First-principles data

β-Si₃N₄ in P6₃/m, substitutional arsenic on the silicon site, net spin moment: 1 μB for charge -2, 0 μB for charge -3 by r2SCAN + one-dimensional multiphonon theory with HSE06 coupling (remark: it has rearranged away from the named sites; one charge is never the lowest (negative U); other routes probably dominate; the repulsion is overstated; such values missed their lab check badly, and real capture can be far faster) → direct multiphonon capture cross-section at 300 K (electron capture at charge -2) 6.1e-22 cm²
4H-SiC in P6₃mc, vacancy on the silicon sublattice, at a cubic (k) Si lattice site, total spin moment 2 μB in the -2 charge state and 1 μB in the -3 charge state by HISS + one-dimensional multiphonon theory with HSE06 coupling (remark: from an extrapolated curve; such values missed their lab check badly, and real capture can be far faster) → direct multiphonon capture cross-section at 300 K (electron capture at charge -2) 1e-20 cm²
monoclinic HfO₂ in P2₁/c, complex of hydrogen at an interstitial site and substitutional carbon on the oxygen site, 4-fold Hf-coordinated O site, mean distance 2.20 Å, total magnetic moment 1 μB for q = 0 and 0 μB for q = -1, metastable configuration for q = 0 by HSE06 + one-dimensional multiphonon theory (remark: one charge is never the lowest (negative U); the host also self-traps holes; other routes probably dominate; such values missed their lab check badly, and real capture can be far faster) → direct multiphonon capture cross-section at 300 K (hole capture at charge -1) 6.3e-20 cm², direct multiphonon capture cross-section at 150 K (hole capture at charge -1) 1.5e-20 cm², direct multiphonon capture cross-section at 450 K (hole capture at charge -1) 3.8e-19 cm², direct multiphonon capture coefficient at 300 K (hole capture at charge -1) 4.2e-13 cm³/s, activation energy of the capture cross-section near 300 K (hole capture at charge -1) 0.09 eV
zincblende Si₀.₅Ge₀.₅ in F4̄3m, substitutional palladium on the silicon site, ordered-alloy cell, N↑ − N↓ equivalent to 1 μB with defect charge -1 and 0 μB with defect charge -2 by r2SCAN + one-dimensional multiphonon theory with HSE06 coupling (remark: the spin is unsure; one charge would lose its carrier to a band; the carrier changes its orbital on the way; from an extrapolated curve; such values missed their lab check badly, and real capture can be far faster) → direct multiphonon capture cross-section at 300 K (electron capture at charge -1) 4.1e-18 cm²
α-Al₂O₃, interstitial oxygen, net spin moment: 0 μB for charge 0, 1 μB for charge -1 by r2SCAN + one-dimensional multiphonon theory with HSE06 coupling (remark: one charge is never the lowest (negative U); from an extrapolated curve; other routes probably dominate; such values missed their lab check badly, and real capture can be far faster) → direct multiphonon capture cross-section at 300 K (electron capture at charge 0) 2.1e-19 cm²
ordered Hf₀.₅Zr₀.₅O₂ in Pc, substitutional platinum on the hafnium site, net spin moment: 1 μB for charge +1, 0 μB for charge 0 by r2SCAN + one-dimensional multiphonon theory with HSE06 coupling (remark: the host also self-traps holes; from an extrapolated curve; such values missed their lab check badly, and real capture can be far faster) → direct multiphonon capture cross-section at 300 K (hole capture at charge 0) 3.4e-15 cm²
beta-Ga₂O₃ in C2/m, substitutional platinum on the gallium site, gallium site having 6 oxygen neighbours, mean distance 2.00 Å, excess of spin-up over spin-down worth 0 μB at charge +1 and 1 μB at charge 0 by DD-r2SCAN + one-dimensional multiphonon theory with HSE06 coupling (remark: other routes probably dominate; such values missed their lab check badly, and real capture can be far faster) → direct multiphonon capture cross-section at 300 K (electron capture at charge +1) 3.4e-16 cm²
c-Si, complex of lithium at an interstitial site and a zinc substitutional, net spin moment: 1 μB for charge 0, 0 μB for charge -1 by HSE06 + one-dimensional multiphonon theory (remark: the carrier changes its orbital on the way; from an extrapolated curve; other routes probably dominate; such values missed their lab check badly, and real capture can be far faster) → direct multiphonon capture cross-section at 300 K (electron capture at charge 0) 1.2e-24 cm², direct multiphonon capture cross-section at 450 K (electron capture at charge 0) 1.3e-22 cm², direct multiphonon capture coefficient at 300 K (electron capture at charge 0) 2.5e-17 cm³/s